Calculated properties

| compound | space group | system | functional | cleaving energy [J m-2] |
|---|---|---|---|---|
| YInTe2Cl2 | Pc | ultrathin sheet, 2 layers | PBE+D3(BJ) | 0.23 |